Formula, Symmetry, System, Functional, Remark, Result
Ca3InN3, Cmcm, "neutral N interstitial, 28-atom cell", r2SCAN, -, net spin magnetisation per cell 1 Bohr magnetons
IrMg3O6, "R-3, rhombohedral", "Os at the Ir position (site 2 of 2), substitution level 1/4", r2SCAN+D3(BJ)-ATM, not the ground state, net spin magnetisation per cell 9 Bohr magnetons; largest atomic spin magnetic moment 1.324 Bohr magnetons
CrRaS2, "P4/nmm, tetragonal", "Cl at the S position (6-fold site), substitution level 1/16", HSE06, -, net spin magnetisation per cell 33 Bohr magnetons; largest atomic spin magnetic moment 3.765 Bohr magnetons
BaKSb, "P31m, trigonal", "neutral interstitial Ba, 27-site supercell", PBEsol, "doubtful: the moment doesn't fit the electron count, so bands are partly filled on this k-mesh", net spin magnetisation per cell 1.049 Bohr magnetons; largest atomic spin magnetic moment 0.169 Bohr magnetons